DFT results

[SevenNet-0 (machine-learned potential)] RbAuSe (Cmcm), neutral Rb-on-Au antisite, under +1.5% of biaxial strain in the (001) plane, 24-atom cell, from the pure elements (remark: doubtful: it relaxed to a cell whose proportions differ from the given one's by over 8%): formation enthalpy = -0.49 eV
[PET-OMat-S (machine-learned potential)] AlCInTe (R3m), neutral indium interstitial, 28-atom supercell, referenced to the pure elements: formation enthalpy = 2.30 eV
[PBE] AlInN2Ti4 (P-6m2), neutral indium-on-titanium antisite defect (site 1 of 2), 32-atom supercell, referenced to the pure elements: formation enthalpy = 3.75 eV
[MACE-MPA-0 (machine-learned potential)] carbon (C) (R-3m), neutral carbon interstitial, 36-atom supercell, referenced to the pure elements (remark: doubtful: it includes the strain energy of another functional's geometry): formation enthalpy = 8.74 eV
[r2SCAN] HfSe4Zr (R-3m), neutral zirconium vacancy, 24-atom supercell, referenced to the pure elements: formation enthalpy = 2.06 eV
[PBE] ZrTa5C6 (P-3m1), neutral C vacancy (site 2 of 3), 36-atom cell, from the pure elements: formation enthalpy = 0.18 eV
[PBE] AlAs4Ga2In (P3m1), neutral arsenic vacancy (next to 3 Ga and 1 In), 32-atom supercell, referenced to the pure elements (remark: doubtful: it includes the strain energy of another functional's geometry): formation enthalpy = 2.24 eV
[r2SCAN] As2GaIn (R3m), neutral arsenic-on-indium antisite defect (site 2 of 2), 32-atom supercell, referenced to the pure elements (remark: doubtful: it includes the strain energy of another functional's geometry): formation enthalpy = 1.96 eV